Simulation summary

[r2SCAN+rVV10] WTa4SnO14 in Cc, treated as non-magnetic: E_f = -2.8 eV per atom
[r²SCAN] Al3Co8Fe4P in R-3m: E_f = -0.4 eV per atom